DFT results

Q: What does r²SCAN give for CaScFeH6 in F-43m?
A: The magnetization M is 0.1 μB/atom.

Task: estimate the r²SCAN result for HoCuPH in P4/nmm.
Answer: volume 14 Å^3/atom

Task: estimate the LDA result for CuRhO2 in R-3m.
Answer: heat of formation -0.8 eV atom⁻¹

Q: What does r²SCAN give for La2MgTiO6 in P21/m?
A: The electronic part of the relative permittivity (εel) is 4.87, the frequency of the lowest-lying optical mode is 88 cm-1 and the wavenumber of the highest vibrational mode at the Brillouin zone center with TO–LO splitting is 722 cm-1.

Task: estimate the r²SCAN result for NbP5O15 in C2.
Answer: volume 14 Å^3/atom

Q: What does r2SCAN+rVV10 give for Bi3O2SI3 in P4mm?
A: The electron density-of-states effective mass is 0.49 mₑ, the lightest principal electron mass is 0.21 mₑ, the m*e along the heaviest axis is 8.22 mₑ, the vertical energy gap from the conduction band edge to the next band up is 0.85 eV, the hole DOS mass is 2.81 mₑ and the smallest principal effective mass of holes is 0.35 mₑ.

Q: What does r2SCAN+rVV10 give for NaCaF3 in R3c?
A: The heat of formation is -3.7 eV atom⁻¹.

Task: estimate the GGA-PBEsol result for TaPd2 in Immm.
Answer: electrical resistivity of a square nanowire 8 nm wide at 300 K 18.9 μΩ-cm